Calculated properties

DFT-HSE06 run on orthorhombic Na4Ag2SbP (Amm2) finished: computed smallest direct band-gap energy Eg,dir = 1.18 eV, computed band gap including spin-orbit coupling = 1.12 eV, computed lowest direct energy gap with spin–orbit effects = 1.15 eV
DFT-r2SCAN run on tetragonal Zr2MnRh (P4/mmm) finished: DOS at the Fermi level = 0.92 per eV per atom
DFT-r2SCAN run on tetragonal V2CrSi (P4_2/mmc) finished: net magnetization = 0.00 Bohr magnetons per atom
DFT-r2SCAN run on orthorhombic Cu4Au3Al (Immm) finished: avg. Bader charge (Cu) = 0.20 e, avg. Bader charge (Au) = -0.89 e, avg. Bader charge (Al) = 1.85 e
DFT-r2SCAN run on cubic YPd4Ag (F-43m) finished: electric field gradient Vzz at Y = 0.00 ×10²¹ V/m², electric field gradient Vzz at Pd = -5.10 ×10²¹ V/m², EFG asymmetry parameter η at the Pd site = 0.00, modulus of the palladium nuclear quadrupole coupling e²Qq/h = 81.3 MHz, highest Pd NQR frequency = 24.4 MHz, electric field gradient Vzz at Ag = 0.00 ×10²¹ V/m²
DFT-HSE06 run on orthorhombic perovskite CaCoO3 finished: computed smallest direct band-gap energy Eg,dir = 0.59 eV
r2SCAN+rVV10 run on Rb3SbAt (C2/m) finished: V/N = 48.1 Å3/atom
r2SCAN+rVV10 run on triclinic C24H24Cl6Sb (P-1) finished: unscreened intraband plasma energy = 0.87 eV, minimum unscreened ħω_p over polarizations = 0.05 eV, lowest plasmon frequency = 0.88 eV, interband transition threshold = 6.27 eV, transparency bandwidth above the plasmon resonance = 5.39 eV, solar absorptance αs (opaque) = 87 %
DFT-r2SCAN run on monoclinic Sb3O4F (P2_1/c) finished: avg. Bader charge (Sb) = 1.99 e, avg. Bader charge (O) = -1.29 e, avg. Bader charge (F) = -0.80 e
DFT-r2SCAN run on cubic Sc3Zn3O (Fd-3m) finished: electric field gradient Vzz at Sc = -1.28 ×10²¹ V/m², EFG asymmetry parameter η at the Sc site = 0.19, modulus of the scandium nuclear quadrupole coupling e²Qq/h = 6.83 MHz, highest Sc NQR frequency = 1.46 MHz, electric field gradient Vzz at O = -1.28 ×10²¹ V/m², EFG asymmetry parameter η at the O site = 0.00
DFT-r2SCAN run on rhombohedral Y3Cu2Ga7 (R-3m) finished: bare plasma frequency ωpl = 4.13 eV, rms Fermi velocity ⟨v_F²⟩^(1/2) = 6.37 ×10⁵ m/s, ρλ = 19.7 ×10⁻¹⁶ Ω m², lowest plasma frequency ωp = 3.78 eV, plasma frequency along the direction where it is highest = 4.29 eV, ρλ product along the best axis = 18.3 ×10⁻¹⁶ Ω m²
r2SCAN+rVV10 run on KDyMgCl6 (P-31c) finished: CBM effective mass = 2.80 m_0